DFT results

Calculations on Co3Ir2 (space group Immm, orthorhombic) with PET-OMat-S (machine-learned potential) yield an incompressibility of 200 GPa.

Calculations on In3O12Y5 (space group P1, triclinic) with r2SCAN+D3(BJ) yield a formation energy per atom of -3.11 eV per atom.